formula & symmetry & system & theory & defect formation energy [eV] \\
\hline
Sc-Rh-Al compound Sc6Rh2Al & Immm & neutral point defect Va_{Sc}, under scandium-rich conditions & DFT-r2SCAN & 2.24 \\
Nd-Fe-Ru compound NdFeRu & Imma & neutral point defect Va_{Fe}, under iron-rich conditions & r2SCAN+rVV10 & 1.64 \\
copper manganese indium selenide (CuMnInSe3) & Cm & neutral point defect Va_{Se}, under selenium-rich conditions & r2SCAN+rVV10 & 2.55 \\
Mn2VO3(PO4) & Cm & neutral point defect Va_{O}, under oxygen-rich conditions & r2SCAN+U & 4.54 \\
cesium bismuth magnesium selenide (CsBiMgSe3) & Cmcm & neutral point defect Va_{Se}, under selenium-rich conditions & r2SCAN+rVV10 & 2.73 \\
yttrium oxide (YO) & R-3m & neutral point defect Va_{O}, under oxygen-rich conditions & DFT-r2SCAN & 6.98 \\
lanthanum aluminum telluride (La3AlTe6) & Cmc21 & neutral point defect Va_{La}, under lanthanum-rich conditions & r2SCAN+rVV10 & 6.44 \\
platinum chromium tantalum oxide (Pt2CrTaO8) & Immm & neutral point defect Va_{O}, under oxygen-rich conditions & r2SCAN+U & 2.97 \\
iron silicide (Fe13Si2) & P-1 & neutral point defect Va_{Fe}, under iron-rich conditions & DFT-r2SCAN & 1.56 \\
lanthanum bismuth selenide (La3BiSe6) & Pnnm & neutral point defect Va_{Se}, under selenium-rich conditions & r2SCAN+rVV10 & 2.57 \\
scandium gallium germanide (Sc2GaGe) & Amm2 & neutral point defect Va_{Ga}, under gallium-rich conditions & DFT-r2SCAN & 2.21 \\
hafnium niobium carbide (Hf5NbC5) & C2/m & neutral point defect Va_{C}, under carbon-rich conditions & DFT-r2SCAN & 1.27 \\
lithium hafnium nitride (LiHf3N4) & I4/mmm & neutral point defect Va_{N}, under nitrogen-rich conditions & DFT-r2SCAN & 3.95 \\
La3Mo2N6 & I4/mmm & neutral N vacancy, N-rich & DFT-r2SCAN & 1.72 \\
Y-Hf-Ir compound Y4HfIr5 & P4/mmm & neutral point defect Va_{Y}, under yttrium-rich conditions & DFT-r2SCAN & 3.31 \\
BaAlBO4 & Cm & neutral point defect Va_{O}, under oxygen-rich conditions & DFT-r2SCAN & 6.62 \\
BaNiTeO6 & P312 & neutral point defect Va_{Ni}, under nickel-rich conditions & r2SCAN+U & 6.22 \\
potassium silver telluride (KAgTe) & P4/nmm & neutral point defect Va_{Te}, under tellurium-rich conditions & r2SCAN+rVV10 & 2.69 \\
lithium copper telluride (LiCuTe) & F-43m & neutral point defect Va_{Cu}, under copper-rich conditions & r2SCAN+rVV10 & -0.62 \\
samarium bismuth telluride (SmBiTe3) & R3m & neutral point defect Va_{Te}, under tellurium-rich conditions & r2SCAN+rVV10 & 2.21 \\
magnesium nickel oxide (Mg2NiO3) & C2/m & neutral point defect Va_{O}, under oxygen-rich conditions & r2SCAN+U & 6.31 \\
CaSiSbP & I212121 & neutral point defect Va_{Si}, under silicon-rich conditions & DFT-r2SCAN & 1.27 \\
Ba3ScIr2O9 & P63/mmc & neutral O vacancy, O-rich & DFT-r2SCAN & 3.19 \\
Mn-Fe-Al compound MnFeAl12 & Amm2 & neutral point defect Va_{Mn}, under manganese-rich conditions & DFT-r2SCAN & 2.26 \\